Calculated properties

Crystal; Case; Functional; Remark; Initial-state Ga 1s binding-energy shift (relative to its element's mean in the defect-free film) [eV]; Initial-state Ga 1s binding-energy shift (relative to the same atom without the defect) [eV]
amorphous In-Ga-O with In:Ga = 1:5; "Ga atom (bonded to 5 O; 3.59 Å from the defect) at interstitial H (charge -1; as H on metal; nearest metals Ga at 1.6 Å, In at 2.3 Å, Ga at 3.0 Å, In at 3.1 Å and Ga at 3.2 Å)"; r2SCAN meta-GGA; "not checked against measurements; a learned potential made the glass; usually not the lowest form at this charge; without the cell's charged background, about 0.2 eV higher per unit of positive charge; with the core hole its sign may differ"; -0.18; 0.01